DFT results

Compound, Case, Functional, Remark, Result
a-InGaZnO4 cooled at a rate of 3 × 10¹² K/s, "O atom (bonded to 3 In and 1 Ga at 1.83 to 2.34 Å), defect-free, quenched sample 3", r2SCAN, such values missed their lab check; a learned potential made the glass, ¹⁷O quadrupolar coupling constant C_Q -2.66 MHz; ηQ 0.75
amorphous In-Ga-Zn-O (In:Ga:Zn = 2:1:2), "O atom (bonded to 3 In and 1 Zn; to 2 In and 2 Zn without the defect; 2.84 Å from the defect) at interstitial H (charge -1; as H on metal; nearest metals Zn at 1.7 Å, In at 1.8 Å, In at 2.4 Å, In at 3.1 Å and Zn at 3.6 Å)", HSE06 on r²SCAN geometries, such values missed their lab check; a learned potential made the glass; usually not the lowest form at this charge, ¹⁷O quadrupolar coupling constant C_Q 3.16 MHz